Simulation summary

CaNi4Ga6 (P-6m2)
functional: HSE06
E_form: -0.43 eV atom⁻¹